First-principles data

We ran r²SCAN on Th2MnN3 in Immm and found that its modulus of rigidity is 111 GPa and its modulus of elasticity in tension is 281 GPa.

When Ni2LaH6 in P6/mmm is calculated with r²SCAN, the mean atomic volume is 8.4 Å^3/atom.

When FeSi-type RuSi in P2_13 is calculated with r2SCAN+rVV10, the modulus of rigidity is 117 GPa and the modulus of elasticity in tension is 300 GPa.

We ran r²SCAN on Pd2Co2Ta3(112) in I4/mmm and found that its γ_surf is 2.37 J/m^2.

When SrCs2SiO4 in P2_1/m is calculated with r²SCAN, the calculated band gap is 4.40 eV.

We ran r²SCAN on Sn5Ga3Ir8Ta8Li3(10-14) in R3m (remark: may be polar) and found that its γ_surf is 2.26 J/m^2.

We ran HSE on CdRh2Se4 in Fd-3m and found that its calculated smallest direct band-gap energy Eg,dir is 1.53 eV and its calculated band gap with SOC is 1.15 eV.

When tetragonal perovskite SnSrO3 is calculated with the study of doping limits (r2SCAN, against HSE06's band edges), the E_CBM − E_pin for n-type doping is -0.91 eV and the E_pin(p-type) − E_VBM is 1.03 eV.